At the r²SCAN+rVV10 level, CdSnS2 (space group P4/mmm) shows an average DOS within approximately ±0.4 eV of the Fermi level of 0.139 states/eV per atom.
According to HSE06, neutral O in an interstitial position in V8Ni (space group I4/mmm) (calculated in a cell of 27 atoms) has an average DOS within approximately ±0.4 eV of the Fermi level of 0.683 states/eV per atom.
According to rev-vdW-DF2, an Y atom occupying a La lattice site in LaRhBN (space group P4/nmm) (site fraction 1/8) has an average DOS within approximately ±0.4 eV of the Fermi level of 0.206 states/eV per atom.
According to PBEsol, PdNi3GeSi3 (space group R3) (remark: doubtful: the average over energy may be far from the value at the Fermi level itself, and can even change the other way) has an average DOS within approximately ±0.4 eV of the Fermi level of 0.401 states/eV per atom.